{"formula": "orthorhombic Sc₂GaP", "sg": "Cmcm", "xc": "PET-OMat-S (machine-learned potential)", "mean atomic volume [Å³/atom]": 19.6}
{"formula": "Ag2Se3Mo3O16", "sg": "C2", "xc": "HSE06", "computed direct band gap [eV]": 3.658}
{"formula": "tetragonal Hf₄RhZn", "sg": "P4/mmm", "case": "+3% biaxial strain in (001), no Poisson relaxation", "xc": "PBEsol", "density of states N(E) averaged over approximately E_F ± 0.2 eV [states/eV per atom]": 0.624, "ΔE vs. the undeformed cell [meV atom⁻¹]": 31.01, "average in-plane normal stress (+ tensile, − compressive) [GPa]": 8.435}
{"formula": "hexagonal WNb₅C₆", "sg": "P6̄m2", "xc": "PBEsol", "density of states N(E) averaged over approximately E_F ± 0.4 eV [states/eV per atom]": 0.680, "Hill shear modulus [GPa]": 129.0, "aggregate Young's modulus Y (VRH) [GPa]": 339.0, "single-crystal elastic constant C11 [GPa]": 510.8, "single-crystal elastic constant C12 [GPa]": 189.0, "single-crystal elastic constant C13 [GPa]": 153.2}
{"formula": "orthorhombic TaZr₂W₂Mo", "sg": "Amm2", "xc": "LDA", "computed energy band gap [eV]": 0.00}
{"formula": "rhombohedral In₂GaP₃", "sg": "R3", "xc": "SCAN", "remark": "doubtful: it includes the strain energy of another functional's geometry", "E_f [eV per atom]": -0.34}
{"formula": "tetragonal In₂CdF₄", "sg": "I4/mmm", "case": "+3.6% equibiaxial strain in (001)", "xc": "r2SCAN+rVV10", "(001) out-of-plane strain [%]": -2.866}
{"formula": "rhombohedral magnesium carbodiimide", "sg": "R3̄m", "case": "at p = 16 GPa", "xc": "PBEsol", "minimum optical phonon frequency ω_min at the Γ point (imaginary modes negative) [cm⁻¹]": 305.4}
{"formula": "Sc2Rh4Cu2B", "sg": "I4/mmm", "xc": "SevenNet-0 (machine-learned potential)", "minimum optical phonon frequency ω_min at the Γ point (imaginary modes negative) [cm⁻¹]": 55.72}
{"formula": "AlTlBi2", "sg": "I-42d", "xc": "PBEsol", "density of states N(E) averaged over approximately E_F ± 0.2 eV [states/eV per atom]": 0.112, "Hill shear modulus [GPa]": 14.26, "aggregate Young's modulus Y (VRH) [GPa]": 37.82, "single-crystal elastic constant C11 [GPa]": 48.64, "single-crystal elastic constant C12 [GPa]": 29.43, "single-crystal elastic constant C13 [GPa]": 30.15}
{"formula": "Hf3TiP4", "sg": "P3m1", "xc": "HSE06", "computed energy band gap [eV]": 0.00}
{"formula": "monoclinic In₄Sn", "sg": "C2/m", "case": "-1.5% equibiaxial strain in (001)", "xc": "PBEsol", "density of states N(E) averaged over approximately E_F ± 0.2 eV [states/eV per atom]": 0.435, "average in-plane normal stress (+ tensile, − compressive) [GPa]": -1.440}
{"formula": "trigonal SnTaS₃Se", "sg": "P3m1", "xc": "HSE06", "remark": "doubtful: it includes the strain energy of another functional's geometry", "E_f [eV per atom]": -0.69}
{"formula": "Au5Cu", "sg": "P4/mmm", "xc": "r2SCAN", "mean atomic volume [Å³/atom]": 16.5}
{"formula": "hexagonal GaAlSe₂", "sg": "P6̄m2", "xc": "rVV10", "electron effective mass m* [m0]": 0.12}
{"formula": "tetragonal CuHg₂BS₄", "sg": "I4̄", "xc": "HSE12s", "computed direct band gap [eV]": 1.422, "hole effective mass (harmonic mean over directions) [m0]": 0.353}
{"formula": "tetragonal In₃AuBi₄", "sg": "I4̄2m", "xc": "PET-OMAD-S (machine-learned potential)", "remark": "without LO-TO splitting", "highest Γ-point phonon frequency [cm⁻¹]": 137}
{"formula": "NbCu2", "sg": "I4/mmm", "xc": "r2SCAN", "remark": "doubtful", "avg. Fermi velocity v_F [10⁵ m/s]": 5.191}
{"formula": "monoclinic K₂ScSbTe₃S", "sg": "Pm", "xc": "r2SCAN", "mean atomic volume [Å³/atom]": 32.1}
{"formula": "monoclinic CuRuCo₄Ni₄", "sg": "P2/m", "xc": "r2SCAN", "E_f [eV per atom]": 0.08}
{"formula": "rhombohedral GaAl₃BAs₅", "sg": "R3m", "case": "-0.75% equibiaxial strain in (0001)", "xc": "PET-MAD-S 1.6 (machine-learned potential)", "mean atomic volume [Å³/atom]": 20.8}
{"formula": "tetragonal La₄Pb₃GeO₄", "sg": "I4mm", "xc": "PBEsol", "remark": "without LO-TO splitting", "highest Γ-point phonon frequency [cm⁻¹]": 505}
{"formula": "orthorhombic Cs₂PtS₂", "sg": "Immm", "xc": "HSE12s+SOC", "mean atomic volume [Å³/atom]": 29.1}
{"formula": "La2Al3Sn", "sg": "Pmm2", "xc": "r2SCAN", "E_f [eV per atom]": -0.63}